DFT results

DFT-PBEsol run on Cs2SiH6 (Fm-3m), +1% uniaxial strain along [001] (remark: doubtful) finished: harmonic mean of the directional hole effective masses = 1.722 m_0
rev-vdW-DF2 run on CaGeCl₄ (C2/m) finished: harmonic mean of the directional hole effective masses = 1.181 m_0
r2SCAN+D3(BJ) run on HfZrPdS₆ (P1), +1% biaxial strain in the (010) plane finished: harmonic mean of the directional hole effective masses = 0.678 m_0, total energy per atom referenced to zero strain = 2.045 meV atom⁻¹, mean in-plane normal stress in the tension-positive convention = 1.550 GPa
HLE17 run on Ga2STe2 (Imm2), +1.5% biaxial strain in the (100) plane, other dimensions held finished: harmonic mean of the directional hole effective masses = 0.663 m_0
DFT (r2SCAN) run on Na₅NpO₆ (C2/m), +2.25% biaxial strain in the (100) plane finished: harmonic mean of the directional hole effective masses = 3.283 m_0, total energy per atom referenced to zero strain = 4.973 meV atom⁻¹, mean in-plane normal stress in the tension-positive convention = 2.656 GPa
DFT-PBEsol run on fergusonite yttrium niobate, +1.12% shear strain between [100] and [010] finished: harmonic mean of the directional hole effective masses = 1.771 m_0, total energy per atom referenced to zero strain = 0.293 meV atom⁻¹, shearing stress = 0.699 GPa
DFT-PBEsol run on K₂Ga₂As₃ (P2₁/c), +2.25% uniaxial strain along [100] finished: harmonic mean of the directional hole effective masses = 0.356 m_0, total energy per atom referenced to zero strain = 2.536 meV atom⁻¹, uniaxial tensile stress (negative in compression) = 1.402 GPa
rVV10 run on α-carbon tetrafluoride (remark: doubtful) finished: harmonic mean of the directional hole effective masses = 7.864 m_0